First-principles data

* B at the (21-31) twin boundary in hcp Ru, interstitial, 1.07 solute atoms per nm²: r2SCAN nearest-neighbor B-Ru distance (shortest) 2.11 angstrom, boron solute charge by Bader partitioning -0.16 e, normal expansion relative to the clean grain boundary 0.06 angstrom